DFT results

HSE06@PBE predicts that ZnSnO3 (zinc tin trioxide) (R3c) (ε_biax = +3% in the (0001) plane) has a calculated band gap Eg of 2.4 eV. In the lab, unstrained ZnSnO3 (R3c) shows a band gap of 3.4 eV.

r2SCAN gives Mg2CoF6 (P-31c) a maximum spin magnetic moment on a single atom of 2.760 Bohr magnetons.

PET-OMat-S (machine-learned potential) predicts that HfZrN2 (P-6m2) has a formation enthalpy of -1.8 eV/atom.

PBEsol predicts that Ga4AlAs5 (I-4) (ε_biax = -0.8% in the (001) plane) has a conduction-band effective mass of 0.05 m_0.

Stillinger-Weber (force field) predicts that a sheet of WTe2 (+2% biaxial strain in its plane) (remark: without LO-TO splitting) has a highest-frequency Γ mode without LO–TO splitting of 264 cm-1.

MACE-MPA-0 (machine-learned potential) gives Mg4Ni3 (C2/m) (-4.5% biaxial strain in the (001) plane, other dimensions held) a strain-induced change in total energy of 32.71 meV per atom and an average in-plane stress (tensile positive) of -7.788 GPa.

rigid-ion Morse (force field) predicts that Sn2GeSiO8 (Cmmm) (uniaxially strained by +0.75% along [010]) has a volume of 10 A^3/atom.

PBEsol gives Ba2LaTaO6 (C2/m) a GH of 44.28 GPa, a VRH Young's modulus of 119.4 GPa, a ν_VRH of 0.349, a speed of sound (longitudinal, polycrystalline) of 5.131 km/s and a transverse sound velocity vt of the polycrystalline aggregate of 2.473 km/s.

PBE0@PBE gives thortveitite-type YDS (uniaxially strained by +1.5% along [010]) a calculated min. direct gap of 7.295 eV.

PBEsol gives NbCoPb (F-43m) (ε_biax = +1.5% in the (110) plane) a calculated band gap Eg of 0.9 eV.

GFN1-xTB (tight binding) gives Ti4O5 (I4/m) (pressurized to 6 GPa) a volume of 10 A^3/atom.

PBEsol gives NaLiCrO4 (Cmcm) ([001], [100] shear strain component = +2.25%) a conduction-band effective mass of 5.60 m_0.

LDA gives FePt2Pd (P4/mmm) (in the FePt2Ni lattice) a net magnetic moment μ of 1.0 μB per atom.

PET-OMAD-S (machine-learned potential) predicts that HfTaAlC (P-3m1) (ordered P-3m1 structure with 17% unlike-atom pairs) has a Debye characteristic temperature from elastic data of 406.4 K.

r2SCAN predicts that Fe3SO6 (R3) (pressurized to 10 GPa) has a length of lattice vector a of 5.098 angstrom, a c-axis length of 14.00 angstrom, a ρ_calc of 4.675 g/cm^3, a ⟨dNN⟩ of 1.758 angstrom, a shortest Fe–X distance (X in the first shell) of 1.813 angstrom and a longest Fe bond length in the first coordination shell of 2.072 angstrom.

PBE+D3(BJ) gives Mo3SnS4Se4 (Pmm2) (ε_biax = -0.75% in the (010) plane) an average DOS within approximately ±0.4 eV of the Fermi level of 0.240 states/eV per atom and an average in-plane stress (tensile positive) of -1.287 GPa.